Simulation summary

According to SevenNet-0 (machine-learned potential), monoclinic LuYSb2O8 (C2) has an atomic volume of 13 Å^3/atom.